monoclinic CuGeO$_3$ (P2$_1$/m, #11), (100) facet / r²SCAN+U+rVV10 / ionization energy: 7.29 eV
CaPd2Ga (Fm-3m) / r2SCAN meta-GGA / calculated energy gap: 0.00 eV